Task: estimate the DFT (PBEsol) result for Sb substituting for Se in Y<sub>2</sub>CSe (P6<sub>3</sub>/mmc, #194) (1 in 8).
Answer: ΔE<sub>sub</sub> 3.0 eV

Task: estimate the DFT (PBEsol) result for P substituting for S (site 2 of 4) in a sheet of TaMo3S4Se4 (1 in 12).
Answer: ΔE<sub>sub</sub> 1.8 eV

Task: estimate the PET-MAD-S 1.6 (machine-learned potential) result for Ga substituting for In in radium indium phosphide (RaIn<sub>2</sub>P<sub>2</sub>) (P6<sub>3</sub>/mmc, #194) (1 in 12).
Answer: ΔE<sub>sub</sub> 0.2 eV

Task: estimate the hybrid DFT (HSE06) result for Hf substituting for Sc in intermetallic Sc<sub>2</sub>MoAl<sub>3</sub> (R-3m, #166) (1 in 16) (remark: doubtful: it includes the strain energy of another functional's geometry).
Answer: ΔE<sub>sub</sub> 0.1 eV

Q: What does DFT (LDA) give for Se substituting for N in scandium indium gallium nitride (Sc<sub>4</sub>InGaN<sub>2</sub>) (P-6m2, #187) (1 in 8) (remark: doubtful: it includes the strain energy of another functional's geometry)?
A: The ΔE<sub>sub</sub> is 2.9 eV.

Q: What does DFT (r2SCAN) give for Cl substituting for O (3-fold site) in calcium platinum gold oxide (CaPt<sub>2</sub>AuO<sub>6</sub>) (C2/m, #12) (1 in 18)?
A: The ΔE<sub>sub</sub> is 2.3 eV.

Task: estimate the r2SCAN+rVV10 result for Co substituting for Si (site 3 of 5) in SiGe (Pmm2, #25) (1 in 16).
Answer: ΔE<sub>sub</sub> 1.8 eV

Task: estimate the mBEEF result for Sb substituting for Nb in palmierite-type Ba3Nb2O8 (R-3m) (1 in 4) (remark: doubtful: it includes the strain energy of another functional's geometry).
Answer: ΔE<sub>sub</sub> 5.5 eV